First-principles data

At the LDA level, Rb2SeI6 in Fm-3m, no. 225 shows a ν_H of 0.369, a polycrystalline longitudinal sound velocity of 2.631 km s⁻¹, a transverse elastic wave velocity in the polycrystal of 1.200 km s⁻¹ and an elastic Debye temperature θ_D of 121.7 K.

At the PBEsol level, the platinum gallium antimonide Pt6GaSb in Fm-3m, no. 225 shows a ν_H of 0.377, a polycrystalline longitudinal sound velocity of 4.178 km s⁻¹, a transverse elastic wave velocity in the polycrystal of 1.855 km s⁻¹ and an elastic Debye temperature θ_D of 249.8 K.

According to HSE12s, Sc6TaSbO2 in Fm-3m, no. 225 has a ν_H of 0.348, a polycrystalline longitudinal sound velocity of 5.266 km s⁻¹, a transverse elastic wave velocity in the polycrystal of 2.542 km s⁻¹ and an elastic Debye temperature θ_D of 327.8 K.

At the PBEsol level, ScNbCr4 intermetallic in F-43m, no. 216 shows a ν_H of 0.343, a polycrystalline longitudinal sound velocity of 6.581 km s⁻¹, a transverse elastic wave velocity in the polycrystal of 3.214 km s⁻¹ and an elastic Debye temperature θ_D of 448.0 K.